Computed values

Compound & Space group & Functional & Remark & Net moment [μB/atom] \\
\hline
BeCoSbS$_2$ & Pca2$_1$, orthorhombic & r2SCAN+rVV10 & - & 0.00 \\
Mg2Ti3O8 & P63mc & r2SCANh & - & 0.00 \\
NaLiIn2Se2S2 & P-3m1 & r2SCAN+rVV10 & - & 0.00 \\
LiMg$_3$Pd$_3$GeSb$_2$ & Imm2, orthorhombic & r2SCAN+rVV10 & - & 0.00 \\
CdZn$_2$S$_3$ & Cc, monoclinic & DFT-r2SCAN & - & 0.00 \\
neodymium silver arsenide (NdAg3As) & P4/nmm & DFT-r2SCAN & 4f moments left out & 0.00 \\
Zn$_5$SeS$_4$ & I$\bar{4}$, tetragonal & DFT-r2SCAN & - & 0.00 \\
HfVO$_3$ & R$\bar{3}$, rhombohedral & r2SCAN+U & - & 0.00 \\
Rb$_2$LiTaO$_4$ & Pca2$_1$, orthorhombic & r2SCANh & - & 0.00 \\
WO$_3$ & Cc, monoclinic & r2SCAN+U & - & 0.00 \\
Ga$_5$Se$_6$ & P$\bar{3}$, trigonal & DFT-HSE06 & - & 0.00 \\
Pb$_2$TeF$_2$ & I4/mmm, tetragonal & r2SCANh & - & 0.00 \\
CaCuZn2 & Cmcm & DFT-r2SCAN & - & 0.00 \\
Pd$_3$S$_2$ & R32, rhombohedral & DFT-r2SCAN & - & 0.00 \\
SrCuGa$_3$ & I4mm, tetragonal & DFT (LDA) & - & 0.00 \\
In(SeO$_3$)Cl & Pnma, orthorhombic & r2SCAN+rVV10 & - & 0.00 \\
AgMgBeAlTe$_4$ & Pc, monoclinic & DFT-HSE06 & - & 0.00 \\
stannite Ag$_2$ZnSiSe$_4$ & I$\bar{4}$2m, tetragonal & DFT-r2SCAN & - & 0.00 \\
ScTiN2 & P4/nmm & r2SCAN+rVV10 & - & 0.00 \\
MgPtBe$_4$ & F$\bar{4}$3m, cubic & DFT-r2SCAN & - & 0.00 \\
Hf2N2Te & Immm & DFT-r2SCAN & - & 0.00 \\
PtSi$_2$ & Fm$\bar{3}$m, cubic & DFT-r2SCAN & - & 0.00 \\
ZnThN$_2$ & Cm, monoclinic & DFT-HSE06 & - & 0.00 \\
Si$_8$Sb$_6$As$_8$Te$_9$ & P312, trigonal & r2SCAN+D4 & - & 0.00 \\